First-principles data

Cadmium substituting for silver in AgMoO6P (P2_1/c) (at (0.37, 0.7, 0.86) on a 4e lattice site) was studied in r2SCAN with HSE06 band edges (remark: further charges may be stable), where its donor level (+/0) above Ev equals 2.29 eV and its donor level (+/0) below Ec equals 1.06 eV.

An isolated P solute atom in Fe2P-type Pd2Ge was studied in r²SCAN (remark: it replaces Ge), where its enthalpy of dissolution per solute atom at saturation equals -0.18 eV and its relaxation volume ΔV_rel equals -3.5 Å³ per solute atom.